Compound & Space group & Case & Theory & Result \\
\hline
MgZn$_{2}$F$_{6}$ & No. 162 & (10$\bar{1}$0)-oriented surface, 8.8 Å slab & r2SCAN & surface energy 0.85 J/m² \\
InGa6As7 & R3 & C substituting for As (site 2 of 3), 1 in 14 & MACE-MPA-0 (machine-learned potential) & substitution energy 2.35 eV \\
In$_{4}$GaAsSb$_{4}$ & No. 44 & V$_{Sb}^{×}$ (site 3 of 4), 30-atom host supercell & r2SCAN & mean outward shift of the defect site's first shell of neighbours -0.292 Å; largest shift of a host atom 1.113 Å \\
ZnSbI & No. 15 & In$_{Zn}$, substituted fraction x = 1/10 & r2SCAN+D3(BJ) & lattice constant b 21.03 Å; mean distance from the doped site to its 4 nearest neighbours 2.865 Å; change in volume per atom 1.996 % \\
Ti6MoCo5 & Cmmm & (010) surface, 18.8 Å film & r2SCAN+rVV10 & calculated band gap 0.00 eV \\
Ti$_{2}$Pt$_{9}$In & No. 123 & V$_{Pt}^{×}$ (site 3 of 4), 24-atom cell, chemical potentials of the pure elements & r2SCAN & formation energy 2.15 eV \\
LaAu$_{7}$Zn$_{5}$ & No. 5 & V$_{Au}^{×}$ (next to 6 Au, 2 La and 4 Zn), 26-atom host supercell & PBEsol & density of states within about 0.4 eV of the Fermi level 0.364 states/eV per atom \\
CrPd2O6 & C2/m & sheet, 2 layers & HSE06 & net magnetic moment 0.22 μB per atom \\